DFT results

LDA run on tetragonal AuScO2 in P4/mmm, at the lattice parameters of AuAlO2 finished: electronic density of states near the Fermi level (within about 0.2 eV) = 0.651 states/eV per atom, mean carrier speed at the Fermi energy = 2.340 10⁵ m/s
PBEsol run on Ni2Cu3 in C2/m, -3% uniaxial strain along [100] (remark: doubtful: the average over energy may be far from the value at the Fermi level itself, and can even change the other way) finished: electronic density of states near the Fermi level (within about 0.2 eV) = 0.798 states/eV per atom
r2SCAN+rVV10 run on cubic Cu2AuBi in F-43m (remark: doubtful: the k-mesh, or the interpolation on it, may be too coarse) finished: electronic density of states near the Fermi level (within about 0.2 eV) = 0.451 states/eV per atom, mean carrier speed at the Fermi energy = 7.045 10⁵ m/s
PBEsol run on hexagonal close-packed La, +1.6% (0001) biaxial strain, out-of-plane dimension fixed finished: electronic density of states near the Fermi level (within about 0.2 eV) = 1.874 states/eV per atom, mean carrier speed at the Fermi energy = 3.626 10⁵ m/s, strain energy = 3.013 meV per atom, mean biaxial stress (tension positive) = 0.887 GPa
PBE run on HfZrTiN3 in P3m1, +1.5% biaxial strain in the (0001) plane finished: electronic density of states near the Fermi level (within about 0.2 eV) = 0.352 states/eV per atom
PBEsol run on AgNi in P4/mmm, +2.4% uniaxial strain along [001], other dimensions held finished: electronic density of states near the Fermi level (within about 0.2 eV) = 1.473 states/eV per atom, mean carrier speed at the Fermi energy = 2.521 10⁵ m/s, degree of spin polarisation around E_F = -57.95 %, largest local spin magnetic moment μ_spin = 0.303 μB, strain energy = 4.261 meV per atom, σ (uniaxial, tension positive) = 4.228 GPa
PBE run on IrPdNi2Ge4 in Pm (remark: doubtful: the average over energy may be far from the value at the Fermi level itself, and can even change the other way) finished: electronic density of states near the Fermi level (within about 0.2 eV) = 0.324 states/eV per atom
WC run on CoPdNi2 in R3m finished: electronic density of states near the Fermi level (within about 0.2 eV) = 1.260 states/eV per atom, mean carrier speed at the Fermi energy = 2.869 10⁵ m/s, degree of spin polarisation around E_F = -70.58 %, largest local spin magnetic moment μ_spin = 1.815 μB
PBE run on PtCu5 in Pmmm finished: electronic density of states near the Fermi level (within about 0.2 eV) = 0.339 states/eV per atom
PBEsol run on rhombohedral Hf3Nb2N5 in R-3m, -1% [1-100] uniaxial strain finished: electronic density of states near the Fermi level (within about 0.2 eV) = 0.344 states/eV per atom, strain energy = 1.323 meV per atom, σ (uniaxial, tension positive) = -3.825 GPa
PBEsol run on tetragonal BaRuO2Se in P4/mmm, 15 GPa finished: electronic density of states near the Fermi level (within about 0.2 eV) = 0.829 states/eV per atom, degree of spin polarisation around E_F = 7.28 %
PBE run on tetragonal LaFeSi in P4/nmm, -0.5% [110] uniaxial strain finished: electronic density of states near the Fermi level (within about 0.2 eV) = 0.955 states/eV per atom, strain energy = 0.285 meV per atom, σ (uniaxial, tension positive) = -0.847 GPa
LDA run on FeNiAgPb in P4mm finished: electronic density of states near the Fermi level (within about 0.2 eV) = 1.014 states/eV per atom, mean carrier speed at the Fermi energy = 2.674 10⁵ m/s, degree of spin polarisation around E_F = -65.68 %, largest local spin magnetic moment μ_spin = 2.910 μB
PBEsol run on rock salt SnSb in Fm-3m, -0.5% [001] uniaxial strain finished: electronic density of states near the Fermi level (within about 0.2 eV) = 0.443 states/eV per atom, mean carrier speed at the Fermi energy = 13.63 10⁵ m/s, strain energy = 0.329 meV per atom, σ (uniaxial, tension positive) = -0.742 GPa
PBEsol run on EuGaO3 in C2/m, +1.6% uniaxial strain along [100], other dimensions held finished: electronic density of states near the Fermi level (within about 0.2 eV) = 0.885 states/eV per atom, degree of spin polarisation around E_F = 100 %, largest local spin magnetic moment μ_spin = 5.984 μB, strain energy = 2.142 meV per atom, σ (uniaxial, tension positive) = 3.038 GPa
PBEsol run on monoclinic TaNbN in Cm, +4.5% (001) biaxial strain, out-of-plane dimension fixed finished: electronic density of states near the Fermi level (within about 0.2 eV) = 0.401 states/eV per atom, strain energy = 95.16 meV per atom, mean biaxial stress (tension positive) = 23.91 GPa
revPBE+D3(BJ) run on rhombohedral AgLi5AlSn in R3m finished: electronic density of states near the Fermi level (within about 0.2 eV) = 0.311 states/eV per atom
r²SCAN run on cubic Mg4MoN4 in P-43m finished: electronic density of states near the Fermi level (within about 0.2 eV) = 0.103 states/eV per atom, degree of spin polarisation around E_F = 98.23 %
PBEsol run on hcp Ru, -0.75% (10-10) biaxial strain finished: electronic density of states near the Fermi level (within about 0.2 eV) = 0.775 states/eV per atom, mean carrier speed at the Fermi energy = 6.684 10⁵ m/s, strain energy = 3.742 meV per atom, mean biaxial stress (tension positive) = -5.828 GPa
LDA run on rhombohedral Ru4Co3 in R-3m finished: electronic density of states near the Fermi level (within about 0.2 eV) = 1.440 states/eV per atom, degree of spin polarisation around E_F = 4.10 %, largest local spin magnetic moment μ_spin = 0.350 μB
PBEsol run on rhombohedral Sn3Si7 in R3m, -2% (0001) biaxial strain (remark: doubtful) finished: electronic density of states near the Fermi level (within about 0.2 eV) = 0.099 states/eV per atom
PBEsol run on Cu4MgSi in P-6m2, at 10 GPa finished: electronic density of states near the Fermi level (within about 0.2 eV) = 0.140 states/eV per atom
PBE run on monoclinic Pt3SSe4Te in Cm finished: electronic density of states near the Fermi level (within about 0.2 eV) = 0.440 states/eV per atom
PBE run on monoclinic HfTa4C5 in C2/m, -0.8% [010] uniaxial strain finished: electronic density of states near the Fermi level (within about 0.2 eV) = 0.268 states/eV per atom